* the gas-phase ligand exchange Si(CH3)3(N(CH3)2) + Zn(C2H5)2 → Si(CH2CH3)(CH3)2(N(CH3)2) + Zn(C2H5)(CH3): transition-state theory with Eckart tunneling on PW6B95-D3(BJ)//ωB97X-D3(BJ) (remark: not checked against measurements) log10 of the rate constant in cm³ molecule⁻¹ s⁻¹ (100 °C, high-pressure limit) -38.3, log10 of the rate constant in cm³ molecule⁻¹ s⁻¹ (200 °C, high-pressure limit) -34.0, log10 of the rate constant in cm³ molecule⁻¹ s⁻¹ (300 °C, high-pressure limit) -31.1, log10 of the rate constant in cm³ molecule⁻¹ s⁻¹ (400 °C, high-pressure limit) -29.0
* gaseous Ta(tBu)Cl4⁻, doublet, anion of: (tert-butyl)tetrachlorotantalum: ωB97X-D3(BJ) Ta-C distance (center to ligand) 2.173 Å, shortest Ta-Cl distance (center to ligand) 2.345 Å, longest Ta-Cl distance (center to ligand) 2.420 Å, smallest C-Ta-Cl angle 94 degrees, largest C-Ta-Cl angle 117 degrees, smallest Cl-Ta-Cl angle 87 degrees
* amorphous oxide with a metal composition of In:Ga:Zn = 2:1:2, O atom (bonded to 2 In and 1 Ga; 3.28 Å from the defect) at an O vacancy (charge 0; the missing O was bonded to 2 In, 1 Ga and 1 Zn; nearest metals Zn at 1.5 Å, In at 1.9 Å, Ga at 2.5 Å, In at 2.6 Å and Zn at 3.1 Å): HSE06 on r²SCAN geometries (remark: such values missed their lab check; a learned potential made the glass) quadrupole coupling C_Q of ¹⁷O 5.47 MHz
* Si-terminated CoSi2(111) with an adlayer of N(CH3)2, simulation cell of 1.12 nm² in the surface plane: rev-vdW-DF2 work function (3.6 per nm²) 3.21 eV, mean Bader charge per adsorbate (3.6 per nm²) -0.67 e, work function (4.5 per nm²) 3.19 eV, mean Bader charge per adsorbate (4.5 per nm²) -0.69 e, work function (5.4 per nm²) 3.30 eV, mean Bader charge per adsorbate (5.4 per nm²) -0.70 e
* amorphous SiO2 film surface with an areal OH density of 4.1/nm², reaction O-H* + WCl5 → O-WCl4* + HCl at a full inhibitor layer of bis(dimethylamino)dimethylsilane (bound by SiMe2(NMe2)2 + H* → SiC4H12N* + C2H7N; 2.1 per nm²), 1.45 nm² periodic slab, gas held at 10 Pa: transition-state theory on HSE06-D3(BJ)//r²SCAN+rVV10 (remark: not checked against measurements; an unconfirmed saddle; one patch of a glass that a learned potential made; the slab has a lower form; with estimated vibrations) Arrhenius activation energy of the reaction from the adsorbed state (400 °C) 1.14 eV, log10 of the rate constant of the reaction from the adsorbed state in s⁻¹ (400 °C) 4.7, log10 of the reverse rate constant in s⁻¹ (400 °C) 11.5, log10 of the reaction probability per collision (400 °C) -5.1
* Cr + Ta system (two neutral atoms in free space), lowest-lying electronic state obtained: scalar-relativistic r²SCAN energy of the next electron configuration found above the lowest (0.3 Å apart) 0.72 eV, energy of the next electron configuration found above the lowest (0.35 Å apart) 0.89 eV, energy of the next electron configuration found above the lowest (0.4 Å apart) 0.03 eV, energy of the next electron configuration found above the lowest (0.45 Å apart) 0.11 eV, energy of the next electron configuration found above the lowest (0.5 Å apart) 0.43 eV, energy of the next electron configuration found above the lowest (0.6 Å apart) 0.36 eV
* bare (100) face of copper, inhibitor layer of (dimethylamino)trimethylsilane (bound by SiMe3(NMe2) → SiC5H14N* + ½ H2), lateral cell area: 1.01 nm²: optB88-vdW//r²SCAN+rVV10 (remark: r2SCAN+rVV10 missed its lab check on layers' densities and losses; its electronic state is in doubt; the full layer is unfavourable at 200 °C and 100 Pa) reaction energy per added molecule (from 2 to 3 per nm²) 1.08 eV
* free-standing (001) slab of tetragonal (P42/nmc) HfO2 with 6 cation layers, HCl adsorbed on both surfaces at 2 per 25 Å² each, indexed to lattice parameters 3.6, 3.6 and 5.2 Å: one-shot HSE06 on r²SCAN+rVV10 orbitals and geometries (remark: not checked against measurements; sensitive to the arrangement of H; the k-mesh can miss a band edge) electron affinity (from the bulk band edge, mean of both faces) 3.56 eV
* InGaZnO4 (indium gallium zinc oxide) (P2/m), N_O-Si_Ga, Ga and Zn ordered in rows, charge +1, spin 1/2, on the O site with 2 Ga and 2 Zn at a mean 2.03 Å, about C1 symmetry, nucleus: In with 6 O at 2.13 to 2.28 Å, 3.26 Å from the atom with the most spin: PBEsol on HSE06 geometries (remark: the sign means little, as η is near 1) quadrupole coupling eQVzz/h of ¹¹⁵In 164 MHz
* transition state of the gas-phase ligand exchange Ir(acac)(CO)2 + SiH2Cl2 → IrCl(CO)2 + SiH2ClOC(CH3)(CHC(CH3)(O)), singlet path, step 1 of 2; acac: acetylacetonate: ωB97X-D3(BJ) Si-O distance (bond that the reaction forms) 1.95 Å, Si-O Mayer bond order (bond that the reaction forms) 0.48
* antipolar orthorhombic (Pbca) HfO2 with Ba on 3.12% of the cation sites and compensating vacancies on 1.56% of the O sites, clamped to the polar phase's (001) plane at -3% biaxial strain, in its own lowest orientation, one quasi-random Hf31BaO63 cell: LDA (remark: not checked against measurements) shortest edge of the pseudocubic cell 4.829 Å, middle edge of the pseudocubic cell 5.046 Å, longest edge of the pseudocubic cell 5.243 Å
* loss of one H atom from adsorbed TiHNF to the N/Ti-terminated TiN(100) surface, leaving TiNF* and H*: harmonic transition-state theory on r²SCAN+rVV10//rev-vdW-DF2 (remark: the same calculation in rev-vdW-DF2 missed its lab check on barriers) log10 of the forward rate constant in s⁻¹ (200 °C) -5.0, log10 of the forward rate constant in s⁻¹ (300 °C) -1.8, log10 of the forward rate constant in s⁻¹ (400 °C) 0.4, log10 of the backward rate constant in s⁻¹ (300 °C, per site at unit coverages) 7.7